DFT results

When hexagonal Y2PtSi3 (#191) is calculated with optB88-vdW, the density of states within about 0.4 eV of the Fermi level is 0.327 states/eV per atom. When cubic perovskite BaNbO3 is calculated with WC, the density of states within about 0.4 eV of the Fermi level is 0.246 states/eV per atom. When tetragonal Mg4In2N (#141) is calculated with LDA, the density of states within about 0.4 eV of the Fermi level is 0.183 states/eV per atom. When hexagonal W3Cr2N5 (#187) is calculated with optB86b-vdW, the density of states within about 0.4 eV of the Fermi level is 0.695 states/eV per atom. We ran HSEsol on orthorhombic V11Mo (#71) and found that its density of states within about 0.4 eV of the Fermi level is 1.182 states/eV per atom. When a neutral S vacancy (next to 6 Sr) in Sr2YS3 (P-3m1) (24-atom cell) is calculated with r2SCAN, the density of states within about 0.4 eV of the Fermi level is 0.288 states/eV per atom. We ran PBEsol on mercury at the aluminum position (Hg_Al) in gamma-titanium monoaluminide (#123) (on 1 of 16 sublattice sites) and found that its density of states within about 0.4 eV of the Fermi level is 0.886 states/eV per atom. When gallium at the zinc position (Ga_Zn) in cubic ordered Mg0.5Zn0.5Ni2 (#216) (on 1 of 4 sublattice sites) is calculated with PBEsol, the density of states within about 0.4 eV of the Fermi level is 0.960 states/eV per atom. When orthorhombic ordered Hf0.125Zr0.125Ti0.75N (#69) is calculated with LAK, the density of states within about 0.4 eV of the Fermi level is 0.395 states/eV per atom. We ran LDA on bismuth at the silicon position (Bi_Si) in hexagonal Ti2CSi (#194) (on 1 of 8 sublattice sites) and found that its density of states within about 0.4 eV of the Fermi level is 0.385 states/eV per atom. When Pd2Cu3 (C2/m) is calculated with r2SCAN, the density of states within about 0.4 eV of the Fermi level is 0.366 states/eV per atom. When Ag2InSnTe4 (I-42m) is calculated with HSEsol, the density of states within about 0.4 eV of the Fermi level is 0.241 states/eV per atom. We ran optB88-vdW on a neutral Ag-on-Pd antisite in Sr5Pd2Ag (Fmmm) (32-atom cell) and found that its density of states within about 0.4 eV of the Fermi level is 0.620 states/eV per atom. When gallium at the germanium position (Ga_Ge) (next to 1 C) in triclinic ordered Ge0.4Si0.6C (#1) (on 1 of 8 sublattice sites) is calculated with r2SCAN+SOC, the density of states within about 0.4 eV of the Fermi level is 0.081 states/eV per atom. We ran HSE06 on a neutral missing titanium atom (v_Ti) (site 3 of 3) in rhombohedral HfWTi3C5 (#160) (40-atom host supercell) and found that its density of states within about 0.4 eV of the Fermi level is 0.242 states/eV per atom. We ran rSCAN on platinum at the gold position (Pt_Au) in cubic AuNiSb (#216) (on 1 of 8 sublattice sites) and found that its density of states within about 0.4 eV of the Fermi level is 0.540 states/eV per atom. We ran optB88-vdW on trigonal Pd2In3 (#164) (remark: doubtful) and found that its density of states within about 0.4 eV of the Fermi level is 0.336 states/eV per atom. We ran r2SCAN on orthorhombic YCuMnTe3 (#63) and found that its density of states within about 0.4 eV of the Fermi level is 0.088 states/eV per atom, its spin polarisation near the Fermi level is 27.46 % and its largest spin moment on one atom is 4.394 μB. When a neutral H interstitial in Sr2Ir3CuGa4 (P-4m2) (30-atom cell) is calculated with r2SCAN, the density of states within about 0.4 eV of the Fermi level is 0.427 states/eV per atom. We ran TM on triclinic La8FeGa2 (#2) and found that its density of states within about 0.4 eV of the Fermi level is 0.995 states/eV per atom. We ran r2SCAN on a neutral platinum-on-nickel antisite (Pt_Ni) (site 2 of 2) in hexagonal PtNi6Ge (#187) (24-atom host supercell) and found that its density of states within about 0.4 eV of the Fermi level is 1.064 states/eV per atom, its spin polarisation near the Fermi level is -49.49 % and its largest spin moment on one atom is 0.515 μB. We ran TM on a neutral arsenic-on-palladium antisite (As_Pd) (12-fold site) in tetragonal MgPd7As2Te2 (#139) (24-atom host supercell) and found that its density of states within about 0.4 eV of the Fermi level is 0.400 states/eV per atom. We ran LDA on a neutral V vacancy in Zr2Ti2VN5 (R-3m) (40-atom cell) and found that its density of states within about 0.4 eV of the Fermi level is 0.432 states/eV per atom. When tellurium at the phosphorus position (Te_P) in hexagonal W2Fe3P (#194) (on 1 of 6 sublattice sites) is calculated with PBEsol, the density of states within about 0.4 eV of the Fermi level is 1.201 states/eV per atom, the spin polarisation near the Fermi level is -25.00 %, the net spin moment of the cell is 12.37 μB and the largest spin moment on one atom is 0.888 μB. We ran PBEsol on trigonal Fe2Co19Pd9 (#157) (two solute atoms near each other) and found that its density of states within about 0.4 eV of the Fermi level is 0.982 states/eV per atom, its spin polarisation near the Fermi level is -59.27 %, its net spin moment of the cell is 40.65 μB, its largest spin moment on one atom is 2.893 μB and its interaction energy of the pair (negative for attraction) is 0.083 eV. When a neutral missing platinum atom (v_Pt) in tetragonal LaPtInGa2 (#129) (30-atom host supercell) is calculated with MVS, the density of states within about 0.4 eV of the Fermi level is 0.393 states/eV per atom. When Sc3Hf2ZrN6 (C2/m) is calculated with r2SCAN+SOC, the density of states within about 0.4 eV of the Fermi level is 0.239 states/eV per atom. We ran rev-vdW-DF2 on tetragonal LaSnO (#129) and found that its density of states within about 0.4 eV of the Fermi level is 0.272 states/eV per atom. When trigonal LuAuAl (#157) is calculated with HSE06, the density of states within about 0.4 eV of the Fermi level is 0.397 states/eV per atom. We ran MS1 on tetragonal ordered LaGa0.5Al3.5 (#115) and found that its density of states within about 0.4 eV of the Fermi level is 0.452 states/eV per atom. We ran r2SCAN on magnesium at the indium position (Mg_In) (5-fold site) in orthorhombic CaAg2In2 (#69) (on 1 of 12 sublattice sites) and found that its density of states within about 0.4 eV of the Fermi level is 0.420 states/eV per atom. When cubic Pd7Te (#225) is calculated with r2SCAN, the density of states within about 0.4 eV of the Fermi level is 1.209 states/eV per atom.